Task: estimate the r2SCAN+rVV10 result for SbHPOCl3F6 (Pnma).
Answer: calculated energy gap 5.62 eV

Q: What does HSE give for Cs2LiGaF6 (P-3m1)?
A: The calculated energy gap is 8.81 eV.

Q: What does LAK give for BaBe2P2 (I4/mmm)?
A: The calculated energy gap is 0.61 eV.

Task: estimate the r²SCAN result for Ti2Co3Sn2 (R3m).
Answer: calculated energy gap 0.00 eV

Q: What does HSE give for ZnIn2SnP4 (I-4)?
A: The calculated energy gap is 1.46 eV.

Q: What does r²SCAN give for ZrTi2Ge (P4_2/n)?
A: The calculated energy gap is 0.00 eV.

Q: What does r²SCAN give for HfTi3N4 (R-3m)?
A: The calculated energy gap is 0.00 eV.

Task: estimate the DD-r2SCANH with spin-orbit coupling result for ScGaO3 (Pm-3m).
Answer: calculated energy gap 2.95 eV